Calculated properties

DFT (PBEsol) run on MgZnPb4Sn2Se4S4 (Pm) (remark: doubtful: the gap is so narrow that the bands may be inverted) finished: hole effective mass mh* harmonically averaged over directions = 0.180 m0
DFT (PBEsol) run on Zn3TeS2 (Cmc2_1) finished: hole effective mass mh* harmonically averaged over directions = 0.424 m0, E_mix (ref. ZnTe and ZnS, both P63mc) = 28.05 meV per atom
SCAN+rVV10 run on Cs4BiSbO5 (Cm) (remark: doubtful) finished: hole effective mass mh* harmonically averaged over directions = 2.988 m0
rVV10 run on Pb4Cd2Se5Te (P-3m1) (remark: doubtful: the gap is so narrow that the bands may be inverted) finished: hole effective mass mh* harmonically averaged over directions = 0.199 m0
DFT (r2SCAN) run on Rb2ZnGe (Cmcm) finished: hole effective mass mh* harmonically averaged over directions = 1.310 m0
BLYP run on SrMg2F6 (P-31m) finished: hole effective mass mh* harmonically averaged over directions = 5.747 m0
DFT (r2SCAN) run on MgSn4ZnO6 (Cm) finished: hole effective mass mh* harmonically averaged over directions = 0.600 m0
DFT (r2SCAN) run on Cu2Al2S2TeSe (Pm) finished: hole effective mass mh* harmonically averaged over directions = 0.428 m0, E_mix (ref. CuAlSTe and CuAlSSe, both Ama2) = 3.766 meV per atom